Calculated properties

Q: What does rev-vdW-DF2 give for O3* → O2* + O* on Rh(211) with 7.5 × 10¹⁴ O atoms/cm² present beforehand (in-plane cell area 1.07 nm²) (remark: this method missed its lab check on clean surfaces' barriers; the layer rearranges into a higher form than its reference, and a lower one may exist; any barrier to entering the layer is left out; no saddle, as the path falls straight to the products; the top lies below the separated reactants or products)?
A: The highest energy on the proposed pathway, relative to the vapour-phase reactant is -2.04 eV.

Q: What does r2SCAN+rVV10//rev-vdW-DF2 give for O3* → O2* + O* on Cp-precovered Ru(10-15) (1.8 Cp/nm²) (in-plane cell area 1.69 nm²) (remark: the same calculation in rev-vdW-DF2 missed its lab check on clean surfaces' barriers; the layer rearranges into a higher form than its reference, and a lower one may exist; no saddle, as the path falls straight to the products; a reactant or product has no intact minimum)?
A: The highest energy on the proposed pathway, relative to the vapour-phase reactant is -4.30 eV.

Task: estimate the r2SCAN+rVV10//rev-vdW-DF2 result for Ir(CH2CHCH2)(CO)3* dissociation to Ir(CH2CHCH)(CO)3* + H* on NH/Ir(211) with 7.7 NH species/nm² (in-plane cell area 1.82 nm²) (remark: the same calculation in rev-vdW-DF2 missed its lab check on clean surfaces' barriers; the barrier may be far too high, as the path may not begin at the reactant's lowest pose; the barrier may be far too high, as the top wasn't joined to the reactant; no saddle, as the path falls straight to the products; further bonds break past the saddle).
Answer: highest energy on the proposed pathway, relative to the vapour-phase reactant -2.72 eV

Q: What does r2SCAN+rVV10//rev-vdW-DF2 give for Al(C2H5)3* → Al(C2H5)2* + C2H5* over IrAl(110) terminated by Al and Ir, CH2CHCH2 precoverage 2.9 nm⁻² (in-plane cell area 1.02 nm²) (remark: the same calculation in rev-vdW-DF2 missed its lab check on clean surfaces' barriers; the barrier may be too high, as the path starts above the reactants' lowest state; the layer rearranges into a higher form than its reference, and a lower one may exist; no saddle was found on the path)?
A: The highest energy on the proposed pathway, relative to the vapour-phase reactant is -0.41 eV.

Q: What does optB88-vdW//rev-vdW-DF2 give for the reaction SiH3CH3* → SiH2CH3* + H* on Si-terminated PtSi(011) (axes b < a < c) precovered with 17.7 Pt per nm² (1.58 nm² cell) (remark: the same calculation in rev-vdW-DF2 missed its lab check on clean surfaces' barriers; no saddle was found on the path)?
A: The highest energy on the proposed pathway, relative to the vapour-phase reactant is -0.47 eV and the difference in the proposed energy profile's maximum, precovered minus clean surface, with the gas phase as energy zero is -0.53 eV.

Task: estimate the optB88-vdW//rev-vdW-DF2 result for MoCl5* → MoCl4* + Cl* on Mo(321) with 7.2 × 10¹⁴ Cl atoms/cm² present beforehand (in-plane cell area 1.11 nm²) (remark: the same calculation in rev-vdW-DF2 missed its lab check on clean surfaces' barriers; the barrier may be too high, as the path starts above the reactants' lowest state; the layer rearranges into a higher form than its reference, and a lower one may exist; any barrier to entering the layer is left out; no saddle was found on the path).
Answer: highest energy on the proposed pathway, relative to the vapour-phase reactant -2.25 eV

Q: What does optB88-vdW//rev-vdW-DF2 give for the reaction Ni(CO)4* → Ni(CO)3* + CO* on Ni/Si-terminated NiSi(111) precovered with 5.2 Cl per nm² (1.16 nm² cell) (remark: the same calculation in rev-vdW-DF2 missed its lab check on clean surfaces' barriers; the barrier may be far too high, as the path may not begin at the reactant's lowest pose; the layer rearranges into a higher form than its reference, and a lower one may exist; the search may have missed a lower arrangement of the layer; the barrier may be far too high, as the top wasn't joined to the reactant; no saddle, as the path falls straight to the products)?
A: The highest energy on the proposed pathway, relative to the vapour-phase reactant is 0.48 eV.

Q: What does RPBE//rev-vdW-DF2 give for *SiCl3CH3 → *SiCl2CH3 + *Cl on the Si/Ti-terminated Ti5Si3(0001) facet (remark: the program warned about an electronic state; no saddle was found on the path)?
A: The highest energy on the proposed pathway, relative to the vapour-phase reactant is 0.14 eV.

Task: estimate the rev-vdW-DF2 result for cleavage of MoF5* into MoF4* + F* on a tetragonal MoSi2(112) slab terminated by Si and pre-covered by 3.2 N(CH3)2 per nm² (in-plane cell area 1.24 nm²) (remark: this method missed its lab check on clean surfaces' barriers; no saddle, as the path falls straight to the products; further bonds break past the saddle).
Answer: highest energy on the proposed pathway, relative to the vapour-phase reactant -2.53 eV

Task: estimate the r2SCAN+rVV10//rev-vdW-DF2 result for bond scission in Al(CH3)2Cl* to give Al(CH3)Cl* and CH3* on Al-terminated Al3Ta(110) with a pre-existing Ta adlayer of 17.9 atoms per nm² (in-plane cell area 1.4 nm²) (remark: the same calculation in rev-vdW-DF2 missed its lab check on clean surfaces' barriers; no saddle, as the path falls straight to the products; further bonds break past the saddle).
Answer: highest energy on the proposed pathway, relative to the vapour-phase reactant -4.16 eV

Task: estimate the rev-vdW-DF2 result for the reaction AlH2(EtCp)* → AlH2* + (EtCp)* on Al-terminated NiAl(100) (remark: this method missed its lab check; the barrier may be far too high, as the top wasn't joined to the reactant; no saddle, as the path falls straight to the products).
Answer: highest energy on the proposed pathway, relative to the vapour-phase reactant -3.17 eV

Task: estimate the rev-vdW-DF2 result for the reaction H2O2* → 2 OH* on W(110) (remark: this method missed its lab check; no saddle, as the path falls straight to the products; a reactant or product has no intact minimum).
Answer: highest energy on the proposed pathway, relative to the vapour-phase reactant -0.93 eV